Task: estimate the HSEsol result for CuMg$_{2}$InS$_{4}$ (I$\bar{4}$2m).
Answer: total magnetic moment per atom 0.00 μ_B/atom